Simulation summary

bare Ru(0001) slab, surface Ru atom (bonded to 9 Ru, and to S of the adsorbate; level with the adsorbate-free surface's top heavy atom) beside reacted thiophene (rearranged), areal coverage of 0.99 per square nanometer
functional: PBEsol ΔSCF on r²SCAN+rVV10 geometries
remark: its lab check passed, but had no case like this; other products may be lower
Ru 3d5/2 binding energy (referenced to the Fermi level, calibrated to one measured line): 279.78 eV
Ru 3d5/2 core-level shift with respect to the substrate line: -0.22 eV